Computed values

crystal, case, theory, remark, mean length of the stretching bonds [Å]
otherwise hydrogen-covered silicon (110) face, "band of the Si-H stretch of SiH bonded to three Si (the higher in wavenumber of 2 such; one mode per cell) at the reacting site after the step SiH3CH3(g) → SiH3* + CH3* (at two bonded surface atoms (bare Si and bare Si)), lateral cell size 1.3 nm²", rev-vdW-DF2, the product may have lower forms, 1.502